[r²SCAN] LaAlWO₆ (lanthanum aluminum tungsten oxide) (space group P312), (11-20) surface plane, 7.6 Å thick: ionization energy = 6.90 eV
[r²SCAN] CoNiCu4 (space group Cm), (010) surface, 4.9 Å film: magnetic moment = 0.41 μB per atom